First-principles data

- L12 HfPt3: DFT-LDA electronic density of states near the Fermi level (within about 0.2 eV) 0.079 states/eV per atom
- rhombohedral Ca2Co3Au (space group R-3m), -2% biaxial strain in the (10-10) plane: PBEsol+SOC magnetic moment 0.61 Bohr magnetons per atom
- MnRe3Ga4Si4 (space group I4mm), -1.5% uniaxial strain along [110]: r2SCAN meta-GGA lowest ω_opt(Γ) (< 0 if imaginary) 108.5 cm^-1
- Cu3Sn (space group I4/mmm): r2SCAN meta-GGA ΔH_f 0.07 eV atom⁻¹ [measured: Cu3Sn (phase not stated): formation enthalpy = -8 kcal/mol (298 K)]